Simulation summary

Calculations on an O atom (bonded to 1 In and 2 Ga; 3.87 Å from the defect) at an O vacancy (charge +2; the missing O was bonded to 3 In and 1 Zn; nearest metals Zn at 1.7 Å, In at 2.2 Å, In at 2.3 Å, Ga at 3.1 Å and Ga at 3.3 Å) in am-InGaZnO<sub>4</sub> with LAK on r²SCAN geometries (remark: such values missed their lab check; a learned potential made the glass; includes a lasting rearrangement of the glass) yield a ¹⁷O QCC (C_Q) of 3.61 MHz.